First-principles data

LAK on r2SCAN geometries run on a-InGaZnO4 cooled at a rate of 270 × 10¹² K/s, Ga atom (bonded to 4 O; 2.72 Å from the defect) at interstitial H (charge -1; as H on metal; nearest metals Ga at 1.8 Å, Zn at 1.8 Å, Zn at 2.0 Å, Ga at 2.7 Å and In at 3.5 Å) (remark: such values missed their lab check; a learned potential made the glass; usually not the lowest form at this charge) finished: quadrupole coupling C_Q of ⁷¹Ga = 22.7 MHz
HSE06 on r2SCAN geometries run on amorphous Ga2O3, Ga atom (bonded to 5 O; 3.68 Å from the defect) at an O vacancy holding two H (charge +2; as one H on metal and a hydroxyl; the missing O was bonded to 3 Ga; nearest metals Ga at 1.8 Å, Ga at 1.8 Å, Ga at 2.6 Å, Ga at 3.1 Å and Ga at 3.5 Å) (remark: such values missed their lab check; a learned potential made the glass) finished: quadrupole coupling C_Q of ⁷¹Ga = -17.8 MHz
HSE06 on r2SCAN geometries run on a-InGaZnO (In:Ga:Zn = 2:1:1), Ga atom (bonded to 4 O; 3.83 Å from the defect) at an O vacancy holding one H (charge +1; as H on metal; the missing O was bonded to 2 In and 2 Zn; nearest metals Zn at 2.0 Å, In at 2.2 Å, In at 2.2 Å, Zn at 2.5 Å and Zn at 3.5 Å) (remark: such values missed their lab check; a learned potential made the glass) finished: quadrupole coupling C_Q of ⁷¹Ga = -20.5 MHz
HSE06 on r2SCAN geometries run on amorphous In-Ga-Zn oxide (In:Ga:Zn = 1:3:2), Ga atom (bonded to 4 O at 1.80 to 1.89 Å) (the highest in coupling of 4 such), defect-free, quenched sample 4 (remark: such values missed their lab check; a learned potential made the glass) finished: quadrupole coupling C_Q of ⁷¹Ga = -12.8 MHz